Computed values

r2SCAN meta-GGA predicts that AuGe$_{2}$Pd$_{7}$ in I4/mmm, #139 has a C$_{abs}$/V of a small sphere in water (400–700 nm) of 19 μm²/μm³ and a C$_{abs}$/V of a small sphere in water (700–1350 nm) of 4.9 μm²/μm³.